According to PBEsol+D3(BJ), ZnIn₃AsSe₄ (P1) (P1 configuration, 44% heteroatomic pairs) (remark: doubtful: it includes the strain energy of another functional's geometry) has a formation energy of -0.40 eV/atom.
At the LDA level, In3Ga4AlAs8 (Pm) shows a formation energy of -0.27 eV/atom.
According to SOGGA, Ca₃Mn₂N₄ (C2/m) (FM spin arrangement) (remark: doubtful: it includes the strain energy of another functional's geometry) has a formation energy of -0.84 eV/atom.
At the GGA-PBEsol level, NiZn₂Ga (P6₃/mmc) shows a formation energy of -0.24 eV/atom.